{"formula": "(100) tetragonal Na₂MgSnSe₄ surface", "sg": "I-4", "case": "13.8-Å-thick slab", "xc": "DFT (PBEsol)", "EA [eV]": 4.12}
{"formula": "CdAs2", "sg": "P21/c", "case": "(010) surface, 8.0 Å film", "xc": "hybrid DFT (HSE06)", "EA [eV]": 4.10}
{"formula": "ZrSn3S7Se", "sg": "Pm", "case": "sheet, 1 layer", "xc": "HSE06+D3", "EA [eV]": 5.58}
{"formula": "NiAlNO", "sg": "P4/nmm", "case": "(100) surface, 3.5 Å film", "xc": "DFT (PBEsol)", "EA [eV]": 4.42}
{"formula": "sodium hexachloropalladate(IV)", "case": "V_Na[0] defect in a sheet, 36-atom supercell", "xc": "HSEsol", "remark": "doubtful", "EA [eV]": 8.33}
{"formula": "(001) tetragonal Pb₄CdS₅ surface", "sg": "I4/m", "case": "11.7-Å-thick slab", "xc": "HISS", "EA [eV]": 2.73}
{"formula": "(110) orthorhombic Cu₂CdSiS₂Se₂ surface", "sg": "Fmm2", "case": "8.3-Å-thick slab", "xc": "DFT (PBEsol)", "EA [eV]": 5.10}
{"formula": "HfZrS₂Se₂", "case": "freestanding sheet", "xc": "DFT (r2SCAN)", "EA [eV]": 5.04}
{"formula": "(010) monoclinic RbCl₂F surface", "sg": "Cm", "case": "11.5-Å-thick slab", "xc": "GAM", "EA [eV]": 3.26}
{"formula": "(11-20) hexagonal CaHgO₂ surface", "sg": "P6₃/mmc", "case": "8.9-Å-thick slab", "xc": "DFT (PBEsol)", "EA [eV]": 2.51}
{"formula": "(11-20) trigonal In₂Al₂N₃P surface", "sg": "P3m1", "case": "6.8-Å-thick slab", "xc": "r2SCAN+SOC", "EA [eV]": 4.00}
{"formula": "(11-20) rhombohedral ordered Hg₀.₇₅Zn₀.₂₅Te surface", "sg": "R3m", "case": "6.8-Å-thick slab", "xc": "PBEsol+D3", "EA [eV]": 3.70}
{"formula": "LiCaAs", "case": "(001) film, about 8 Å thick, with Sr for the outermost Ca", "xc": "DFT (r2SCAN)", "EA [eV]": 1.49}
{"formula": "(001) tetragonal Na₂CdSiSe₄ surface", "sg": "I-42m", "case": "9.9-Å-thick slab", "xc": "hybrid DFT (HSE06)", "EA [eV]": 5.36}
{"formula": "(11-20) rhombohedral MgPbF₆ surface", "sg": "R-3", "case": "13.3-Å-thick slab", "xc": "DFT (PBEsol)", "EA [eV]": 6.79}
{"formula": "(001) monoclinic Ca₂FeN₂ surface", "sg": "C2/m", "case": "16.9-Å-thick slab", "xc": "DFT (r2SCAN)", "remark": "not the ground state", "EA [eV]": 1.40}
{"formula": "KNaCdSnS4", "sg": "I-4", "case": "(100) surface, 13.9 Å film", "xc": "SCAN+rVV10", "EA [eV]": 3.93}
{"formula": "Pd₃V₂S₈", "case": "freestanding sheet", "xc": "DFT (r2SCAN)", "EA [eV]": 5.17}
{"formula": "(010) monoclinic In₂Ga₃P₂Sb₃ surface", "sg": "Cm", "case": "6.4-Å-thick slab", "xc": "hybrid DFT (HSE06)", "EA [eV]": 4.47}
{"formula": "(110) half-Heusler lithium magnesium nitride surface", "case": "5.3-Å-thick slab", "xc": "hybrid DFT (HSE06)", "EA [eV]": 2.77}
{"formula": "rhombohedral Cu₂SnBr₆", "sg": "R-3", "case": "freestanding sheet, 4L", "xc": "HISS", "EA [eV]": 5.10}
{"formula": "(001) monoclinic CaScAuTe₃ surface", "sg": "P2₁/m", "case": "9.6-Å-thick slab", "xc": "DFT (r2SCAN)", "EA [eV]": 4.18}
{"formula": "(11-20) rhombohedral CdZn₄SeTe₄ surface", "sg": "R3m", "case": "6.4-Å-thick slab", "xc": "DFT (PBEsol)", "EA [eV]": 3.73}
{"formula": "(11-20) trigonal SrGeTeO₆ surface", "sg": "P312", "case": "10.2-Å-thick slab", "xc": "DFT (PBEsol)", "EA [eV]": 5.18}